Computed values

r2SCAN predicts that neutral Ta on the W site in Ta₂WCN₂ (No. 156) (24-atom cell) has a density of electronic states g(E) within roughly 0.4 eV on either side of the Fermi level of 0.200 states/eV per atom.
r2SCAN gives the Ca-Hf-Ir compound Ca₂HfIr₃ (No. 194) a density of electronic states g(E) within roughly 0.4 eV on either side of the Fermi level of 0.614 states/eV per atom.
AM05 gives Fe substituting for Co in Ti-Ir-Co compound TiIrCo₄ (No. 216) (1 in 16) a density of electronic states g(E) within roughly 0.4 eV on either side of the Fermi level of 1.244 states/eV per atom, a spin polarisation of the electronic states near the Fermi level of -52.24 %, a net spin magnetic moment per cell of 24.65 μB and a max. atomic spin moment ms of 2.354 μB.
HSE12s predicts that BaIrRhP2 (I-4m2) has a density of electronic states g(E) within roughly 0.4 eV on either side of the Fermi level of 0.392 states/eV per atom.